Computed values

Q: What does harmonic transition-state theory on rev-vdW-DF2 give for the reaction CH$_4$* → CH$_3$* + H* on Mo(321) precovered with 7.2 CH$_3$ per nm² (surface cell area 1.11 nm²) (remark: this method missed its lab check on clean surfaces' barriers; the search may have missed a lower arrangement of the layer)?
A: The log10 of the rate constant of the forward reaction in s⁻¹ at 200 °C is 1.0, the log10 of the rate constant of the forward reaction in s⁻¹ at 300 °C is 2.6, the log10 of the rate constant of the forward reaction in s⁻¹ at 400 °C is 3.7, the lg(k$_{rev}$/s⁻¹) at 300 °C, site-normalised, unit coverages is 0.9 and the log10(s$_r$) at 300 °C, with s$_r$ the reactive sticking coefficient without blocking by the layer is -8.7.

Task: estimate the harmonic transition-state theory on optB88-vdW//rev-vdW-DF2 result for the reaction Zr(N(CH3)2)3(Cp)* → Zr(cyclo[CCHCHCHCH])(N(CH3)2)3* + H* on Al-terminated D023-ZrAl3(110) (remark: the same calculation in rev-vdW-DF2 missed its lab check on barriers).
Answer: log10 of the rate constant of the forward reaction in s⁻¹ at 200 °C 3.8, log10 of the rate constant of the forward reaction in s⁻¹ at 300 °C 5.5, log10 of the rate constant of the forward reaction in s⁻¹ at 400 °C 6.7, lg(k$_{rev}$/s⁻¹) at 300 °C, site-normalised, unit coverages -0.5 and log₁₀ of the surface reaction probability per collision from the gas phase at 300 °C -1.5